{"formula": "amorphous In-Ga-Zn oxide (In:Ga:Zn = 1:3:2)", "case": "O atom (bonded to 3 Ga and 1 Zn; to 2 Ga and 1 Zn without the defect; 2.51 Å from the defect) at an O vacancy holding two H (charge 0; as two H on metals; the missing O was bonded to 2 Ga and 1 Zn; nearest metals Ga at 1.9 Å, Ga at 2.0 Å, Zn at 2.2 Å, Ga at 3.1 Å and Ga at 3.2 Å)", "xc": "r²SCAN", "remark": "not checked against measurements; a learned potential made the glass; with the core hole its sign may differ", "initial-state O 1s binding-energy shift (relative to its element's mean in the defect-free film) [eV]": -0.20, "initial-state O 1s binding-energy shift (relative to the same atom without the defect) [eV]": -0.04}